ZrVCN (space group P4/mmm); GGA-PBEsol (remark: doubtful); elastic Debye temperature θD 784.1 K
TiS2, sheet, on the lattice of TiSe2; WC (remark: without LO-TO splitting); top zone-centre optical mode 345 cm⁻¹
Pb4Bi2PN (space group Amm2); PET-MAD-S 1.6 (machine-learned potential); formation enthalpy 0.27 eV atom⁻¹
CdZnTe2 (space group P-4m2), -3% (001) biaxial strain, out-of-plane dimension fixed; GGA-PBE (remark: doubtful); relative permittivity εr (electronic contribution, averaged over directions) 8.940; orientationally averaged refractive index in the long-wavelength limit 2.990
Ga2TeSe, atomically thin sheet, in-plane strain: +0.5%, biaxial; r²SCAN (remark: doubtful); conduction band minimum below the vacuum level 4.12 eV
Mg2PtPd (space group Fm-3m); PET-OMat-S (machine-learned potential); volume 16.0 Å³ per atom
AlBN2 (space group P3m1), +2% (0001) biaxial strain, out-of-plane dimension fixed; GGA-PBE; harmonic mean of the directional hole effective masses 0.786 mₑ
TiNb3Ru4 (space group Cmmm); SevenNet-l3i5 (machine-learned potential); Voigt–Reuss–Hill shear modulus 30.78 GPa; Young's modulus (Voigt–Reuss–Hill average) 88.58 GPa
KRbAu2 (space group Fm-3m), -2.4% (001) biaxial strain, out-of-plane dimension fixed; GGA-PBE; total energy per atom referenced to zero strain 4.212 meV per atom; average in-plane normal stress (+ tensile, − compressive) -0.784 GPa
MoRu2Ir2Al4 (space group P3m1), uniaxial strain ε = +1.5% along [0001]; CHGNet 0.3.0 (machine-learned potential); volume 17.4 Å³ per atom
Al2Se3 (space group C2/m); GGA-PBE; mean first-shell distance at the Se site 2.526 Å
SrAs2O6 (space group P-31m); GGA-PBE; harmonic mean of the directional hole effective masses 3.136 mₑ
ZrHf3O8 (space group Pmmm); GGA-PBEsol; theoretical minimum direct band gap 3.658 eV
Nb2Cr2CN (space group P4mm), uniaxial strain ε = -1.5% along [100]; GGA-PBEsol; density of states within about 0.2 eV of the Fermi energy 0.393 states/eV per atom; total energy per atom referenced to zero strain 3.645 meV per atom; uniaxial stress (tension positive) -7.031 GPa
Zn2GeSiN4 (space group Pc); PET-OMat-S (machine-learned potential); Voigt–Reuss–Hill shear modulus 104.6 GPa; Young's modulus (Voigt–Reuss–Hill average) 261.9 GPa
Mn2STe (space group R3m), +0.75% [0001]/[11-20] shear strain; GGA-PBE; density of states within about 0.2 eV of the Fermi energy 0.533 states/eV per atom; mean carrier speed at the Fermi energy 1.783 10⁵ m/s; degree of spin polarisation around EF -48.75 %; largest local spin magnetic moment μ_spin 4.346 μ_B; total energy per atom referenced to zero strain 0.052 meV per atom; shearing stress 0.082 GPa